First-principles data

Task: estimate the r2SCAN+rVV10 and r2SCAN result for BaMg2Bi2 [P-3m1, No. 164].
Answer: average LO phonon energy 19 meV

Q: What does DFT (r2SCAN) give for Y2Zr2O7 (yttrium zirconate) [Fd-3m, No. 227] (remark: without LO-TO splitting)?
A: The top zone-centre optical mode is 778 cm⁻¹.